[HSE06+D3] nickel(II) tungstate in P2/c (remark: D3 may have made this false): formation energy per atom = -1.92 eV atom⁻¹ [expt.: formation enthalpy -1128.4 kJ/mol, or -1.9492 eV/atom (298 K)]
[HSE06+D3] rock-salt ytterbium monotelluride (remark: without LO-TO splitting): ω_max(Γ) = 120 cm⁻¹ [expt.: zone-centre TO phonon 98 cm⁻¹ (IR)]